r2SCAN+rVV10 predicts that the Mössbauer hyperfine parameters of 121Sb in BaPd2BiSb (P2_1/m) has an isomer shift at Sb nuclei (InSb standard) of 1.12 mm/s, a quadrupolar coupling constant at the Sb nucleus of -1.76 mm/s, a principal EFG component V_zz at the Sb site of 4.02 ×10²¹ V/m² and a (V_xx − V_yy)/V_zz at the Sb site of 0.54.
r²SCAN predicts that the Mössbauer hyperfine parameters of 121Sb in ordered RhSb0.5As0.5 (P2_1/m) has an isomer shift at Sb nuclei (InSb standard) of 1.01 mm/s, a quadrupolar coupling constant at the Sb nucleus of -6.04 mm/s, a principal EFG component V_zz at the Sb site of 13.8 ×10²¹ V/m² and a (V_xx − V_yy)/V_zz at the Sb site of 0.80.